Calculated properties

| Compound | System | Functional | Calculated minimum direct band gap [eV] | observed |
|---|---|---|---|---|
| CsCl-type barium monosulfide | at 6 GPa | PBEsol | 1.151 | BaS (phase not stated) at ambient pressure: smallest direct gap = 3.94 eV (2 K, at X) |